glassy Te₅₆Ge₃₄In₁₀
functional: DFT (r2SCAN)
remark: a learned potential made the glass
static dielectric constant: 25.813

melt-quenched amorphous W₆₉Y₃₁
functional: DFT (r2SCAN)
remark: a learned potential made the glass; not converged
thermopower at 300 K: 2.3 μV/K

amorphous Hf36Al33Si31 oxide
functional: r2SCAN+rVV10
remark: a learned potential made the glass
electronic dielectric constant: 3.10
static dielectric constant: 9.91

glassy C₅₄N₁₈Si₂₈ (mass density 2.683 g cm⁻³)
functional: r2SCAN+rVV10
remark: a learned potential made the glass; the alloy has partly unmixed
harmonic heat capacity (500 K): 1.07 J/(g K)
harmonic heat capacity (600 K): 1.16 J/(g K)